WC predicts that MgCdHgZnS4 (space group No. 82) (remark: doubtful: it includes the strain energy of another functional's geometry) has an energy relative to the composition-weighted average of Mg2HgZnS4 and Cd2HgZnS4 in their I-42m forms of 0.196 meV/atom.